DFT results

| formula | case | functional | remark | result |
|---|---|---|---|---|
| the gas-phase dissociation InF3(PMe3)⁻ → InF2(PMe3) + F⁻ | - | ωB97M-V//ωB97X-D3(BJ) | not checked against measurements | dissociation energy at 0 K 2.56 eV |
| a-InGaZnO₄ model prepared by cooling at 3 K/ps | O atom (bonded to 1 In, 1 Ga and 1 Zn at 1.79 to 2.05 Å), melt-quench model no. 2, without defects | r²SCAN | such values missed their lab check; a learned potential made the glass | quadrupole coupling C_Q of ¹⁷O 4.48 MHz; field-gradient asymmetry η 0.59 |
| isolated neutral Ge–Cs atom pair | ΔE = E_pair − ΣE_atom, lowest electronic state identified | scalar-relativistic r2SCAN | not checked against measurements | interaction energy (0.3 Å apart) 10325.8 eV; interaction energy (0.35 Å apart) 6999.7 eV; interaction energy (0.4 Å apart) 4886.9 eV; interaction energy (0.45 Å apart) 3435.3 eV; interaction energy (0.5 Å apart) 2489.3 eV; interaction energy (0.6 Å apart) 1409.2 eV |
| amorphous SiO2 with 4.1 OH per nm² | dichlorobis(cyclopentadienyl)hafnium adsorbed, 1.45 nm² cell | r2SCAN+rVV10 | one patch of a glass that a learned potential made; the reference surface relaxed to a lower form; the slab has a lower form | change in the cell's dipole moment on adsorption (positive if its positive end points outward) 0.12 e Å; zero-point correction to the adsorption energy 0.03 eV; harmonic entropy of adsorption (250 °C, 1 bar) -201 J/(mol K) |
| amorphous In-Zn-O with In:Zn = 1:1 | Zn atom (bonded to 4 O; 3.17 Å from the defect) at interstitial H (charge +1; as a hydroxyl; nearest metals Zn at 2.5 Å, Zn at 2.5 Å, In at 2.8 Å, In at 2.9 Å and In at 3.1 Å) | r²SCAN | such values missed their lab check; a learned potential made the glass | quadrupole coupling C_Q of ⁶⁷Zn 21.4 MHz; field-gradient asymmetry η 0.50 |
| electron attachment to an isolated NiO(OH) molecule with dissociation into neutral NiO and the OH⁻ anion | - | r2SCAN-D4//ωB97X-D3(BJ) | not checked against measurements | thermochemical threshold energy at 0 K 1.92 eV |
| the reactant complex of the gas-phase reaction Zr(N(CH3)2)4 + Si(OH)(NH2)3 → Zr(OSi(NH2)3)(N(CH3)2)3 + HN(CH3)2 | singlet; second reactant: a molecular model of a silanol on nitride; surface modeled: silicon nitride | ωB97X-D3(BJ) | - | H-N distance (bond that the reaction forms) 1.86 Å; H-N Mayer bond order (bond that the reaction forms) 0.07 |
| an isolated pair of neutral Pd and Bi atoms | lowest electronic state found, classical scattering by the repulsive part of the potential, Bi striking Pd at rest, by laboratory energy | scalar-relativistic r2SCAN | not checked against measurements | nuclear stopping cross section (at 296 eV) 764 eV Å²; nuclear stopping cross section (at 889 eV) 1520 eV Å²; nuclear stopping cross section (at 2964 eV) 2920 eV Å²; nuclear stopping cross section (at 8891 eV) 4920 eV Å² |